Computed values

At the DFT (LDA) level, orthorhombic Zn3MgSe2Te2 (space group Cmmm) (with the lattice vectors of MgCd3Se2Te2) shows a calculated bandgap energy of 0.0 eV.
According to r²SCAN+D3(BJ), rhombohedral C3H12GaN (space group R3m) (at 8 GPa) (remark: doubtful) has a hole eff. mass (directional harmonic avg.) of 0.991 m0.
At the DFT-r2SCAN level, perovskite potassium nickel trifluoride ((001) plane strained biaxially by +1.5%) shows a mass density of 3.948 g/cm³, an average nearest-neighbour interatomic distance of 2.170 Å, a minimum distance from K to its nearest neighbors of 2.834 Å, a maximum first-shell K–neighbour separation r_max of 2.866 Å and a relative change in the (001) interplanar spacing of -0.802 %. In the lab, unstrained KNiF3 (perovskite, Pm-3m) shows a density of 3.978 g/cm³ (298 K, X-ray density, X-ray powder diffraction).
According to DFT-HSE06, monoclinic V2MgP2O10 (space group C2/m) has a total magnetic moment per atom of 0.1 μ_B/atom.
According to DFT-r2SCAN, Ti5TaSb2 (space group P-4m2) (-2% uniaxial strain along [001]) has a V/N of 18 Å³ per atom.
At the TASK level, orthorhombic ErSBr (space group Pmmn) shows a maximum atom-resolved spin moment of 2.825 μB.
According to rMS-RPBEl, tetragonal Al2GaZnMg (space group I4mm) has a calculated bandgap energy of 0.0 eV.
According to DFT-r2SCAN, MnFe15 (space group Pm-3m) has an electronic DOS in a window of about ±0.4 eV centered on the Fermi energy of 0.794 states/eV per atom and a spin polarisation of the electronic states near the Fermi level of -64.71 %.
At the MN15-L level, orthorhombic ordered Sn0.75Ge0.25O2 (space group Immm) shows a calculated lowest direct band-gap energy E_dir of 2.370 eV.
According to DD-r²SCANH, monoclinic C13H11Br2N2Sb (space group Cm) ((001) plane strained biaxially by +2%) has a calculated lowest direct band-gap energy E_dir of 4.300 eV.
According to DFT-HSE06, SrBiPO6 (space group P312) has a heat of formation of -1.8 eV per atom.
At the PET-MAD-S 1.6 (machine-learned potential) level, orthorhombic VNb2TaN4 (space group Pmm2) shows a lowest zone-center optical phonon frequency (negative if imaginary) of 176.0 cm⁻¹.